First-principles data

Q: What does HSE06+rVV10 on r2SCAN+rVV10 geometries give for single Ga atom on freestanding 1H-WSe₂ monolayer with one Se vacancy in the top Se layer (remark: not checked against measurements; assumes that the spin changes freely)?
A: The Ea for penetration of the sheet from above, from the landing site is 4.24 eV and the activation energy for passing through the sheet from below, starting from the landing site is 3.33 eV.

Q: What does RPBE give for an ordered substitutional alloy with Si occupying 1/8 of the Al sites in aluminium nitride [P6₃mc, no. 186] (wurtzite structure, neutral Al7SiN8 cell of symmetry P3m1, in tension along [0001], other stresses relaxed) (remark: not checked against measurements; earlier instabilities weren't tested)?
A: The ideal strength in tension (first peak of the true stress vs. strain curve) is 26.2 GPa, the critical engineering strain εc at peak tensile stress is 12.5 % and the solute-induced relative change in the host's ideal strength in tension is -26.4 %.

Task: estimate the HSE06 on r2SCAN geometries result for an In atom (bonded to 5 O; 3.67 Å from the defect) at interstitial H (charge +1; as a hydroxyl; nearest metals Zn at 2.4 Å, In at 2.5 Å, In at 2.7 Å, In at 2.7 Å and Zn at 3.6 Å) in low-density amorphous InGaZnO₄ (5.24 g/cm³) (remark: such values missed their lab check, which had only other elements; a learned potential made the glass).
Answer: C_Q (e²qQ/h) of ¹¹⁵In 325 MHz

Q: What does scalar-relativistic r2SCAN give for the Li + Li system (two neutral atoms in free space) (lowest electronic state found, the interaction energy over the bare nuclei's repulsion) (remark: not checked against measurements)?
A: The φ(r = 0.25 Å) is 0.391, the φ(r = 0.3 Å) is 0.341, the φ(r = 0.35 Å) is 0.296, the φ(r = 0.4 Å) is 0.255, the φ(r = 0.45 Å) is 0.218 and the φ(r = 0.5 Å) is 0.186.

Q: What does ωB97M-V//ωB97X-D3(BJ) give for the dissociative (e,2e) reaction of gas-phase GaFBr leading to neutral GaBr and the F⁺ ion (remark: not checked against measurements)?
A: The 0 K thermochemical limit for the reaction is 20.51 eV.

Task: estimate the RPBE on rescaled r2SCAN geometries result for a freestanding (101̄0) thin film (t = 0.35 nm) of vanadium disilicide [P6₂22, no. 180] (5 atomic layers, both faces Si-terminated and cut 0.64 Å above the next Si layer, 300 K, current along [0001]) (remark: not checked against measurements; functionals differ widely on its moments).
Answer: ballistic conductance per unit width 3.27 G₀/nm, ballistic conductance per unit area 0.719 ×10¹⁵ S/m², ballistic conductance per unit area relative to bulk 1.74, electrical conductivity normalized to the bulk value for the same constant relaxation time 2.34 and majority-spin fraction of the ballistic conductance 49 %

Task: estimate the r2SCAN+rVV10 result for the ligand transfer F* + AlCl(CH3)2 → CH3* + AlFCl(CH3), which hands CH3 to a top Hf atom (originally bonded to 5 F and 3 O) on m-HfO₂(1̄11) fluorinated to 18.3 F per nm² (1.31 nm² cell) (remark: not checked against measurements; other bonds change too; the starting site has a lower form; the surface is metastable, as it has a lower form).
Answer: E_rxn, isolated reactants to isolated products 0.40 eV, E(adsorbed products) − E(separated reactants) -1.12 eV and desorption energy of the product molecule 1.52 eV

Q: What does r2SCAN+rVV10 on r2SCAN geometries give for potassium interstitial in amorphous MgSiO₃ (charge +1, Fermi level at mid-gap, mean over cells' lowest sites) (remark: not checked against measurements; a learned potential made the glass; the glass settled further in some cells)?
A: The solution energy relative to bulk K is -2.57 eV and the E_sol vs. isolated K atom is -3.48 eV.

Q: What does HSE06-D3//r2SCAN+rVV10 give for SiHMe3 adsorbed on bare monoclinic ZrO2(-111) (coverage 0.75 per nm², intact) (remark: not checked against measurements; at best metastable, as a reacted form is lower in r2SCAN+rVV10)?
A: The Ead (negative values indicate attraction to the surface) is -1.03 eV.

Task: estimate the rev-vdW-DF2 result for the band of the Si-Cl stretch of Cl bonded to Si (mixed with the motion of the slab's own bonds; one mode per cell) at the reacting site before the step Cl* + H* → HCl(g) (at the two atoms of one dimer (Si-Cl and Si-H)) on otherwise clean Si(001)-2×1 (2.4 nm² cell).
Answer: average length of the bonds undergoing the stretching vibration 2.098 Å

Q: What does optB88-vdW//rev-vdW-DF2 give for the reaction cyclo[CH(CH2CH3)CH2CH2CH2CH2]* → cyclo[C(CH2CH3)CH2CH2CH2CH2]* + H* on Ru(10-15) (remark: the same calculation in rev-vdW-DF2 missed its lab check)?
A: The Ea from the adsorbed reactant is 0.53 eV and the apparent activation barrier, referenced to the gas-phase reactant is -0.58 eV.

Task: estimate the r2SCAN+rVV10 result for a substrate-free Hf₀.₅Zr₀.₅O₂ film with a thickness of 8 cation layers, cut parallel to the (110) plane of the polar Pca21 crystal (polar axis c, Hf and Zr in alternate planes, bare) (remark: not checked against measurements).
Answer: average surface M–O_2c bond length 2.00 Å, average net atomic charge (Bader) of surface oxygen with 2 cation neighbors -1.26 e, average surface M–O_3c bond length 2.11 Å and average net atomic charge (Bader) of surface oxygen with 3 cation neighbors -1.31 e

Task: estimate the rev-vdW-DF2 result for an adlayer of atomic F on Rh(211) (1.07 nm² cell) (remark: the surface itself rearranges).
Answer: average formation energy per adsorbed species at 15.0 per square nanometre, relative to F₂ in the gas phase -2.37 eV

Q: What does scalar-relativistic Hartree-Fock give for an isolated neutral Nb–Tc atom pair (lowest electronic state found, relative to the separate atoms) (remark: not checked against measurements)?
A: The E_int at R = 1.3 Å is 38.68 eV, the E_int at R = 1.4 Å is 22.82 eV, the E_int at R = 1.5 Å is 13.58 eV, the E_int at R = 1.6 Å is 8.274 eV, the E_int at R = 1.8 Å is 3.258 eV and the E_int at R = 2 Å is 1.295 eV.

Q: What does optB88-vdW//r2SCAN+rVV10 give for the reaction TaCl5 → TaCl4* + Cl* at a full inhibitor layer of (dimethylamino)trimethylsilane (bound by SiMe3(NMe2) → SiC5H14N* + ½ H2; 2.0 per nm²), less one molecule per cell, on Mo (110), bare (1.54 nm² cell) (remark: not checked against measurements)?
A: The TS energy relative to separated reactants is -4.45 eV, the energy barrier with respect to the adsorbed state is 0.01 eV and the energy of the adsorbed products relative to the separated reactants is -4.49 eV.

Q: What does rev-vdW-DF2 give for an ordered monolayer of the carboxylic acid C7H6O2 (R-COOH → RCOO* + ½ H2, R = phenyl) on unmodified TiN (100) surface (3.74 molecules per nm², 1 per cell) (remark: this kind of calculation missed its lab check)?
A: The ML thickness (top atom of uncoated substrate to top atom of film, leaving out H) is 6.9 Å.

Task: estimate the HSE06//r2SCAN+rVV10 result for the removal of one surface atom as GeH(g) on Si0.5Ge0.5(100), with OH on each dimer's Si and H on its Ge, on alternate sides of the row (1.23 nm² cell) (remark: not checked against measurements; an upper bound; its electronic state is in doubt; one random arrangement of the alloy).
Answer: E_rem, lowest value among the sites found, any ligands sourced from the surface 5.70 eV

Q: What does ωB97M-V//ωB97X-D3(BJ) give for the gas-phase dissociation Mo(SiMe3)F5⁻ (in loosely held pieces) → Mo(SiMe3)F4 + F⁻ (remark: not checked against measurements; spin-contaminated; lacks the spin-orbit correction)?
A: The ΔE_diss(0 K) is 4.17 eV.

Task: estimate the ωB97X-D3(BJ) result for the gas-phase reaction Si(OCH3)3(CH2CH2CH3) + HOSiH2OSiH2OH → Si(OCH3)2(CH2CH2CH3)(OSiH2OSiH2OH) + CH3OH (second reactant: a molecular model of a pair of neighbouring silanols; surface modeled: silica).
Answer: Mayer bond order of the new H-O bond in the second product 0.98

Task: estimate the LAK + Boltzmann transport with a constant mean free path result for fluorite-type LaH2 [Fm-3m] (r2SCAN structure) (remark: the same calculation in r2SCAN missed its lab check).
Answer: weak-field ordinary Hall coefficient at 295 K -0.128 ×10⁻¹⁰ m³/C

Q: What does RPBE + dilute-defect thermodynamics give for Al on Ni's site in NiAl [Pm-3m] (remark: not checked against measurements)?
A: The E_f^eff (300 °C, stoichiometric) is 1.98 eV, the Arrhenius formation energy at 300 °C in Al-rich material (0.2 at.% excess Al) is 0.75 eV and the Arrhenius formation energy at 300 °C in Ni-rich material (0.2 at.% excess Ni) is 2.59 eV.

Task: estimate the RPBE result for elemental gallium [Cmcm, no. 63] (remark: not checked against measurements; the lattice has imaginary phonons at 295 K in one or more functionals).
Answer: areal ballistic conductance for transport normal to the (111) plane 1.08 ×10¹⁵ S/m² and ⟨G/A⟩ in the ballistic limit, averaged over all plane normals 1.06 ×10¹⁵ S/m²

Q: What does DFT (r2SCAN) give for the H_{C} defect in β-carborundum?
A: The nearest-neighbour H–Si distance, charge state +3 is 1.95 Å and the displacement of H from the lattice site in charge state +3 is 0.21 Å.

Task: estimate the ωB97M-V//ωB97X-D3(BJ) result for the gas-phase dissociative ionization e⁻ + Rh(MeCp)(C2H4)2 → Rh(MeCp)(C2H4)⁺ + C2H4 + 2 e⁻ (remark: not checked against measurements).
Answer: 0 K thermochemical limit for the reaction 8.02 eV

Task: estimate the harmonic transition-state theory on rev-vdW-DF2 result for the reaction Al(CH3)2ClI* + TiI3* → Ti(CH3)I3* + Al(CH3)ClI* on Al-terminated Al3Ti(110) (remark: this method missed its lab check on barriers; only an estimate, as no saddle converged).
Answer: log10 of the forward rate coefficient in s⁻¹ per surface site at 200 °C, for unit coverages of the reactants 1.4, log10 of the forward rate coefficient in s⁻¹ per surface site at 300 °C, for unit coverages of the reactants 3.1, log10 of the forward rate coefficient in s⁻¹ per surface site at 400 °C, for unit coverages of the reactants 4.3 and base-10 logarithm of the per-site reverse rate constant in s⁻¹ at 300 °C and unit coverages 0.7

Task: estimate the PBEsol ΔSCF on r2SCAN+rVV10 geometries result for a surface Ti atom (bonded to H and 7 Si, and to N and Si of the adsorbate; 0.1 Å above the adsorbate-free surface's top heavy atom) beside reacted trisilylamine (split into H8NSi3 (on Si and Ti) and H (on Si and Ti)) on bare TiSi₂ (001) substrate (C54 phase) (coverage 0.64 per nm²) (remark: its lab check passed, but had no case like this; the thin slab distorts; the surface is metastable, as it has a lower form; its calibration, in a metal, may not carry over; other products may be lower).
Answer: binding energy of the Ti 2p3/2 photoemission line (zero at the Fermi level, calibrated using one measured line) 453.96 eV

Task: estimate the RPBE//r2SCAN+rVV10 result for the reaction O-Hf(NEtMe)3* → O-Hf(NEtMe)(NMeCHMe)* + HNEtMe (hydrogen transfer between ligands; following O-H* + Hf(NEtMe)4 → O-Hf(NEtMe)3* + HNEtMe; the grafted Hf is bonded to one O and one OH of the surface) on alpha-cristobalite SiO₂ (101) surface, single silanol coverage 4.9 /nm² (1.63 nm² cell) (remark: not checked against measurements; other bonds change too).
Answer: energy of reaction to the separated products 0.91 eV, ΔEr to the adsorbed product state, prior to desorption 0.86 eV and desorption energy E_des (gaseous product) 0.05 eV

Task: estimate the B2GP-PLYP-D3(BJ)//ωB97X-D3(BJ) result for the gas-phase dissociation SeCl(SMe) → Se(SMe) + Cl (remark: not checked against measurements).
Answer: bond dissociation energy D_0 2.29 eV

Q: What does ωB97M-V/SMD//B3LYP-D4 with no outer waters give for the aqueous species CH₂N₄ (singlet, protonated at ring N; ligand, in any protonation state: tetrazolate)?
A: The IAO partial charge of the most negatively charged donor atom is -0.33 e and the max q_IAO(H) is 0.394 e.

Q: What does rev-vdW-DF2 give for one Cr atom on free-standing monolayer 1H-NbS2 with two S vacancies, one in each face and as close as they can be (at the transition state for passing through)?
A: The E_def(sheet) is 1.99 eV.

Q: What does rev-vdW-DF2 give for Pd substituting for Se in free-standing monolayer 2H-WSe₂ (remark: such values missed their lab check)?
A: The (0/−) acceptor level above the valence band is 1.70 eV, the (0/−) acceptor level below the conduction band is -0.10 eV and the ε(0/-1) − E_vac is -3.61 eV.

Q: What does one-shot HSE06 on r2SCAN+rVV10 orbitals and geometries give for a free-standing (11-20) film of 10 cation layers cut from wurtzite (P63mc) GaN (with 1 HF taken up on each face per 29 Å² cell) (remark: not checked against measurements; sensitive to the arrangement of H)?
A: The ionisation potential shift relative to the clean slab (measured from the bulk valence band maximum, averaged over the two faces) is 0.94 eV.